Calculated properties

Crystal & Space group & Case & Method & Remark & Isotropic hyperfine interaction with the ²⁹Si nucleus [MHz] & ²⁹Si anisotropic HFCC A_aniso (A∥ = A_iso + 2A_aniso) [MHz] \\
\hline
β-Si3N4 & P63/m & C on N's site next to C on N's site, charge -1, spin 1/2, on the N site with 3 Si at a mean 1.73 Å and the N site with 3 Si at a mean 1.73 Å, about C3h symmetry, nucleus: Si with 3 N at 1.74 to 1.76 Å and 1 C at 1.78 Å, 1.78 Å from the atom with the most spin, mean of 6 alike & PBEsol on HSE06 geometries & this charge is never the stable one; the isotropic part lacks core polarization & 16.8 & -1.69 \\
diamond cubic Si & - & Y_i, charge +2, spin 1/2, about C3v symmetry, nucleus: Si with 4 Si at 2.35 to 2.36 Å, 4.55 Å from the atom with the most spin, mean of 3 alike & PBEsol on HSE06 geometries & the isotropic part lacks core polarization & -24.4 & -0.26 \\
4H-SiC & - & O_C–O_C, 4H polytype, charge -1, spin 1/2, on the hexagonal site of C and the hexagonal site of C, about C1 symmetry, nucleus: Si with 3 C at 1.94 to 1.98 Å and 1 Si at 2.35 Å, 2.9 Å from the atom with the most spin & HSE06 & the isotropic part lacks core polarization & -6.55 & -7.87 \\
α-quartz SiO2 & P3221, #154 & Be_Si, charge -1, spin 1/2, about C1 symmetry, nucleus: Si with 4 O at 1.61 to 1.63 Å, 3.51 Å from the atom with the most spin & HSE06 & the isotropic part lacks core polarization & 15.4 & -1.80 \\